Calculated properties

LaPd2Ge2 (space group I4/mmm), (100) surface, 8.7 Å film by PBE → workfunction 3.93 eV
AlMg (space group R-3m), (11-20) slab, 9.1 Å film by LDA → workfunction 3.70 eV
BaGa8Sc (space group C2/m), (010) slab, 9.2 Å film by rev-vdW-DF2 → workfunction 3.98 eV
AsNbPTa (space group Imm2), (100) slab, 5.0 Å film by PBEsol → workfunction 4.71 eV
Al2Si2Sr (space group P-3m1), (10-11) slab, 6.5 Å film by PW91 → workfunction 3.24 eV
CoNi4 (space group C2/m), (001) slab, 10.5 Å film by r2SCAN → workfunction 4.57 eV
SSe5TiZr2 (space group Cm), 2D sheet, 2 layers by LDA (remark: doubtful) → workfunction 5.68 eV
BaAl4 (space group I4/mmm), (100) surface, 6.8 Å film by PBE → workfunction 3.62 eV
Ag2Sr (space group Imma), (110) slab, 4.0 Å film by PBE → workfunction 2.28 eV
O4PtRu (space group Cmmm), (100) slab, 12.9 Å film by PBE → workfunction 6.32 eV
Pd, (10-10) slab, about 9 Å thick by r2SCAN → workfunction 5.19 eV
C2NbTa (space group P-6m2), (11-20) slab, 4.5 Å film by PBEsol → workfunction 3.98 eV
IrSi2Ti (space group Pmc2_1), (010) slab, 9.3 Å film by r2SCAN → workfunction 4.79 eV
GeSi2Sn (space group P4/mmm), (110) slab, 10.9 Å film by PBE → workfunction 4.40 eV
rhombohedral Bi (space group R-3m), (11-20) surface, 11.5 Å film by LDA → workfunction 4.28 eV [experiment: Bi (R-3m): work function 4.31 eV (298 K, photoelectric)]
MoN2W (space group Pmm2), (110) slab, 5.0 Å film by PBEsol → workfunction 3.89 eV
FeMo2 (space group Fmmm), (001) slab, 12.9 Å film by PBE → workfunction 4.91 eV
CN2Nb2Zr (space group I4/mmm), (001) slab, 20.0 Å film by PBE → workfunction 2.79 eV
Al2Ni (space group Immm), (001) slab, 12.0 Å film by LDA → workfunction 4.12 eV
Te2W, In_W in a sheet, 14.3% In by LDA → workfunction 4.94 eV
OsO2 (space group P42/mnm), (001) surface, 8.0 Å film by PW91 → workfunction 3.87 eV
HfN3VZr (space group P3m1), (11-20) slab, 9.5 Å film by BLYP (remark: doubtful) → workfunction 2.57 eV
AsPTa2 (space group Imm2), (100) slab, 6.7 Å film by PBEsol → workfunction 4.82 eV
LaAlGe (space group I41md), (110) surface, 7.6 Å film by LDA → workfunction 3.79 eV
GeNi, (010) slab, about 10 Å thick, with Pd for the outermost Ni by LDA → workfunction 4.97 eV
SSeV (space group P6_3mc), 2D sheet, 1 layer by MS2 (remark: doubtful) → workfunction 5.50 eV
AsGa3N2 (space group I-4m2), (100) slab, 5.3 Å film by PBE+D3 → workfunction 4.17 eV
PdS6Ta2, W_Ta in a sheet, 16.7% W by PBEsol → workfunction 5.35 eV
WTiTe2Se2, sheet by WC → workfunction 4.96 eV
Cu3Au-type Pt3Zn, (111) slab, 6.8 Å film by PBE → workfunction 5.17 eV
YTi2Ga4 (space group I4/mmm), (101) surface, 4.2 Å film by LDA → workfunction 4.60 eV
B20 NiSi (space group P213), (001) surface, 13.4 Å film by LDA → workfunction 4.91 eV [experiment: NiSi (Pnma): work function 4.84 eV]